Cl-passivated Ge(111) slab, one Cl per top Ge atom, with 3.2 Cl per square nanometre adsorbed on it, reaction HCl(g) → Cl(surface) + 1/2 H2(g), 1.25 nm² surface cell by r2SCAN+rVV10 (remark: this method missed its lab check on metals; a rebuilt layer, which a real surface needn't reach) -> mean reaction energy (from zero up to this coverage) 0.18 eV